Ga4MnTi (space group P4/mmm, No. 123) / DFT (r2SCAN) (remark: metallic, and in good metals electrons carry most of the heat) / bulk over shear modulus: 1.56 / longitudinal sound speed: 5.24 km/s / transverse sound speed: 3.08 km/s / mean sound speed: 3.42 km/s / Debye temperature: 393 K / minimum lattice thermal conductivity: 0.95 W/(m K)
V2MnIr2CuGa2 (space group P-4m2) / DFT (r2SCAN) (remark: metallic, and in good metals electrons carry most of the heat) / bulk over shear modulus: 5.51 / longitudinal sound speed: 4.66 km/s / transverse sound speed: 1.78 km/s / mean sound speed: 2.02 km/s / Debye temperature: 253 K / minimum lattice thermal conductivity: 0.81 W/(m K)
W2Nb (space group Fmmm, No. 69) / DFT (r2SCAN) (remark: metallic, and in good metals electrons carry most of the heat) / bulk over shear modulus: 2.37 / longitudinal sound speed: 5.19 km/s / transverse sound speed: 2.70 km/s / mean sound speed: 3.02 km/s / Debye temperature: 353 K / minimum lattice thermal conductivity: 0.91 W/(m K)
Rh6MnSiAs3 (space group P-6m2, No. 187) / DFT (r2SCAN) (remark: metallic, and in good metals electrons carry most of the heat) / bulk over shear modulus: 3.13 / longitudinal sound speed: 5.52 km/s / transverse sound speed: 2.61 km/s / mean sound speed: 2.94 km/s / Debye temperature: 357 K / minimum lattice thermal conductivity: 0.99 W/(m K)
NbHfTe4 (space group P-3m1, No. 164) / r²SCAN+rVV10 (remark: metallic, and in good metals electrons carry most of the heat) / bulk over shear modulus: 1.30 / longitudinal sound speed: 2.84 km/s / transverse sound speed: 1.75 km/s / mean sound speed: 1.93 km/s / Debye temperature: 187 K / minimum lattice thermal conductivity: 0.37 W/(m K)
Au6AgGe (space group P4/mmm, No. 123) / DFT (r2SCAN) (remark: metallic, and in good metals electrons carry most of the heat) / bulk over shear modulus: 18.0 / longitudinal sound speed: 2.96 km/s / transverse sound speed: 0.67 km/s / mean sound speed: 0.77 km/s / Debye temperature: 88 K / minimum lattice thermal conductivity: 0.35 W/(m K)
Rh5YAs2 (space group Immm, No. 71) / DFT (r2SCAN) (remark: metallic, and in good metals electrons carry most of the heat) / bulk over shear modulus: 2.50 / longitudinal sound speed: 5.44 km/s / transverse sound speed: 2.78 km/s / mean sound speed: 3.11 km/s / Debye temperature: 366 K / minimum lattice thermal conductivity: 0.96 W/(m K)
Ni2Y3La2 (space group C2/m, No. 12) / DFT (r2SCAN) (remark: metallic, and in good metals electrons carry most of the heat) / bulk over shear modulus: 2.04 / longitudinal sound speed: 3.42 km/s / transverse sound speed: 1.86 km/s / mean sound speed: 2.08 km/s / Debye temperature: 206 K / minimum lattice thermal conductivity: 0.44 W/(m K)